At the HISS level, a near-interfacial La atom occupying one Si site in a stack of SiO2 on the polar planes of 4H-SiC (in 4H-SiC, 0.9 Å from C-face SiO2/4H-SiC(000-1) interface 2, site coordinated by 4 C) (remark: one site in one model; one charge is only metastable; includes a wider rearrangement of the stack; not converged with the cell's size) shows a (-1/-2) charge transition level above the VBM of 4H-SiC of 3.90 eV.